DFT results

compound, space group, system, method, remark, result
MoCl adspecies on the Si termination of Mo3Si(110), -, -, rev-vdW-DF2, this method missed its lab check, formation energy referenced to solid Mo and gas-phase HCl and H2 -0.79 eV
N on O's site in amorphous InGaZnO4, -, "at an O site originally bonded to Ga at 1.83 Å, In at 2.11 Å, In at 2.18 Å, In at 2.27 Å, Fermi level at the conduction band minimum, against ½N2 and ½O2", HISS, "a learned potential made the glass; not checked against measurements, and a related check on crystals missed; one site in one model", energy of formation for charge state +1 6.43 eV; energy of formation for charge state -1 3.64 eV
CH3CH2C adsorbed on Al-terminated γ-TiAl(110), -, -, RPBE//rev-vdW-DF2, the same calculation in rev-vdW-DF2 missed its lab check, E_form using CH4 gas and H2 gas as references 3.02 eV
oxygen vacancy near the a-HfO2/a-In2O3 interface, -, "a-In2O3 side, 0.3 Å from interface 2, local coordination 2 Hf + 2 In, Fermi level at the valence band maximum of a-In2O3, O2 molecule reference", HISS, one site in one model; not checked against measurements, formation energy for a defect charge of 0 4.71 eV
Al(EtCp)Cl adsorbed on Al/Ir-terminated IrAl(110), -, -, RPBE//rev-vdW-DF2, the same calculation in rev-vdW-DF2 missed its lab check, "energy of formation from Al(s), CH4(g), HCl(g) and H2(g) 5.36 eV"
Ti(HCl)(NH2)Cl/TiN(100) with mixed N/Ti termination, -, -, RPBE//rev-vdW-DF2, the same calculation in rev-vdW-DF2 missed its lab check, "energy of formation from Ti(s), HCl(g), NH3(g) and H2(g) -1.86 eV"
BO/NiAl(110) with mixed Al/Ni termination, -, -, r²SCAN+rVV10//rev-vdW-DF2, the same calculation in rev-vdW-DF2 missed its lab check, "formation energy relative to BH3(g), H2O(g) and H2(g) -1.89 eV"
Ti(C2H5)Br3 adspecies on the Al termination of Al3Ti(110), -, -, rev-vdW-DF2, this method missed its lab check, "energy of formation from Ti(s), HBr(g), CH4(g) and H2(g) -4.52 eV"
interstitial oxygen in amorphous indium zinc oxide (In:Zn = 1:5), -, "at a site where it rests at charge 0 as a peroxide ion, with O bonded to In at 2.19 Å, Zn at 2.32 Å, and O bonded to Zn at 1.99 Å, Zn at 2.02 Å, In at 2.34 Å, Fermi level at the conduction band minimum, against ½O2", DFT (r2SCAN), "a learned potential made the glass; not checked against measurements, and a related check on crystals missed; one site in one model; includes a lasting rearrangement of the glass; the holes would rather be in the valence band", energy of formation for charge state 0 0.53 eV
CHNH/NiSi(111) with mixed Ni/Si termination, -, -, rev-vdW-DF2, this method missed its lab check, "formation energy relative to CH4(g), NH3(g) and H2(g) 0.68 eV"
CHCHO/Rh(211) adsorption system, -, -, optB88-vdW//rev-vdW-DF2, the same calculation in rev-vdW-DF2 missed its lab check, "formation energy relative to CH4(g), H2O(g) and H2(g) 1.90 eV"
Mo((CH3)3CNH)((CH3)3CN)(NH) adsorbed on Mo/N-terminated β-Mo2N(001), -, -, RPBE//rev-vdW-DF2, the same calculation in rev-vdW-DF2 missed its lab check, "energy of formation from Mo(s), CH4(g), NH3(g) and H2(g) 6.77 eV"
ring-C6 adsorbed on Co/Si-terminated CoSi(100), -, ring-C6: a ring of bare carbon atoms, r²SCAN+rVV10//rev-vdW-DF2, the same calculation in rev-vdW-DF2 missed its lab check; the surface itself rearranges; the slab's lower magnetic state isn't used, E_form using CH4 gas and H2 gas as references 13.54 eV
substitutional N on the O site in amorphous In-Ga-O (In:Ga = 1:5), -, "O site, d(O–Ga) = 1.87, 1.89 Å and d(O–In) = 2.13 Å in the pristine structure, EF = E_CBM, chemical potentials from ½N2 and ½O2", HISS, "a learned potential made the glass; not checked against measurements, and a related check on crystals missed; one site in one model", energy of formation for charge state +1 6.11 eV; energy of formation for charge state -1 3.09 eV
self-trapped holes (a peroxide at charge +2) in amorphous In-Ga-Zn oxide (In:Ga:Zn = 1:3:6), -, "on atoms within a few Å of an O site at the top of the valence band, originally bonded to Ga at 1.87 Å, Zn at 1.94 Å, Zn at 1.95 Å, Zn at 2.24 Å, Fermi level at the conduction band minimum, against the perfect film", HISS, "a learned potential made the glass; not checked against measurements, and a related check on crystals missed; one site in one model", energy of formation for charge state +2 4.56 eV
cyclic adsorbate cyclo[CCCH(O)CHCH] on an Ir(211) slab, -, -, r²SCAN+rVV10//rev-vdW-DF2, the same calculation in rev-vdW-DF2 missed its lab check, "formation energy relative to H2O(g), CH4(g) and H2(g) 5.99 eV"
near-interface O vacancy in Al2O3/4H-SiC(0001), -, "3.4 Å into the amorphous Al2O3 from interface 1, the Si face, (0001), of 4H-SiC against Al2O3, at a site bonded to 3 Al, Fermi level at the VBM of 4H-SiC, against O2 molecules", HISS, one site in one model; not checked against measurements, formation energy for a defect charge of 0 7.25 eV
PH2/Mo(110) adsorption system, -, -, RPBE//rev-vdW-DF2, the same calculation in rev-vdW-DF2 missed its lab check, E_form using PH3 gas and H2 gas as references -1.48 eV
Ta(cyclo[CCHCHCHCH]) adsorbed on Si-terminated TaSi2(10-12), -, -, r²SCAN+rVV10//rev-vdW-DF2, the same calculation in rev-vdW-DF2 missed its lab check, formation energy referenced to solid Ta and gas-phase CH4 and H2 4.68 eV
one extra H2O molecule (intact or dissociated into two OH groups) in amorphous In-Ga-Zn-O (In:Ga:Zn = 5:1:3), -, "at a site beside a void where it rests at charge 0 as two hydroxyls, with O bonded to In at 2.11 Å, Zn at 2.12 Å, In at 2.28 Å, and O bonded to Zn at 2.13 Å, In at 2.28 Å, Zn at 2.37 Å, Zn at 2.50 Å, Fermi level at the conduction band minimum, against water vapour", DFT (r2SCAN), "a learned potential made the glass; not checked against measurements, and a related check on crystals missed; without dispersion; one site in one model", energy of formation for charge state 0 -1.73 eV
V_O in amorphous Ga-Zn-O (Ga:Zn = 1:5 at. ratio), -, "averaged over sites, EF = CBM, ½O2 reference", DD-PBE0, a learned potential made the glass; not checked against measurements, energy of formation for charge state +2 5.14 eV; energy of formation for charge state 0 3.52 eV
SiH3 adsorbed on Si-terminated CoSi2(111) precovered with 3.6 CO per nm², -, 1.12 nm² cell, optB88-vdW//rev-vdW-DF2, the same calculation in rev-vdW-DF2 missed its lab check on clean surfaces, E_form using SiH4 gas and H2 gas as references -0.52 eV; weakening of adsorption relative to the clean surface (positive if weaker) 0.29 eV
H_i near the interfaces of the HfO2/SiO2/Si(110) stack, -, "2.7 Å into the amorphous SiO2 from interface 3, the second interface of SiO2 with HfO2, bonded to 1 O at charge +1, bonded to 2 Hf at charge -1, Fermi level at the VBM of Si, against H2 molecules", HISS, one site in one model; its depth differs with its charge; not checked against measurements, formation energy for a defect charge of +1 -1.43 eV; formation energy for a defect charge of -1 0.89 eV
Ta(CH3C(CH2)CH3)Cl4 adsorbed on the Al-terminated Al3Ta(110) surface, -, -, optB88-vdW//rev-vdW-DF2, "the same calculation in rev-vdW-DF2 missed its lab check; some starts fell apart, so it may be short-lived", "energy of formation from Ta(s), CH4(g), HCl(g) and H2(g) -2.42 eV"
Cl interstitial in amorphous In-Ga-Zn-O (In:Ga:Zn = 1:4:1), -, "averaged over sites, EF = CBM, ½Cl2 reference", DD-PBE0, a learned potential made the glass; not checked against measurements, energy of formation for charge state -1 -1.36 eV
CH2C(C)CCHCHC(C)CCHO adsorbed on Ru(0001), -, -, RPBE//rev-vdW-DF2, the same calculation in rev-vdW-DF2 missed its lab check, "formation energy relative to CH4(g), H2O(g) and H2(g) 14.59 eV"
N on O's site in amorphous In-Ga-Zn oxide (In:Ga:Zn = 1:3:2), -, "at an O site originally bonded to Ga at 1.85 Å, In at 2.09 Å, In at 2.09 Å, Fermi level at the conduction band minimum, against ½N2 and ½O2", DD-PBE0, "a learned potential made the glass; not checked against measurements, and a related check on crystals missed; a single hole may be bound too weakly; one site in one model", energy of formation for charge state 0 4.75 eV
interstitial fluorine in amorphous indium gallium oxide (In:Ga = 1:1), -, "fluoride bridging three In atoms when the charge is -1, In–F bonds 2.21 Å, 2.32 Å and 2.39 Å long, EF at the conduction band bottom, F chemical potential taken from ½F2", DD-PBE0, a learned potential made the glass; not checked against measurements; one site in one model, energy of formation for charge state -1 -3.51 eV
Co(PF2)/CoAl(110) with mixed Al/Co termination, -, -, rev-vdW-DF2, this method missed its lab check, "energy of formation from Co(s), HF(g), PH3(g) and H2(g) -1.34 eV"
Ru-Ti compound RuTi, "Pm-3m, cubic", "neutral point defect V_Ru, chemical potentials bounded by the elemental phases or spontaneous vacancy formation, competing compounds not considered", optB86b-vdW on r²SCAN geometries, not checked against measurements, Ru-rich formation energy 2.67 eV; Ti-rich formation energy 1.14 eV
O2 molecule at an interstitial site in amorphous InGaZnO with an In:Ga:Zn ratio of 4:1:1, -, "EF at CBM, vs. O2(g), site bordering a void, molecular O2 with S = 1 for q = 0, one O without metal bonds, the other with O–In bond length 2.48 Å", DFT (r2SCAN), "a learned potential made the glass; not checked against measurements, and a related check on crystals missed; without dispersion; one site in one model", energy of formation for charge state 0 0.98 eV
AlCl3F adsorbed on Al-terminated RuAl(100), -, -, optB88-vdW//rev-vdW-DF2, the same calculation in rev-vdW-DF2 missed its lab check, "energy of formation from Al(s), HCl(g), HF(g) and H2(g) -8.37 eV"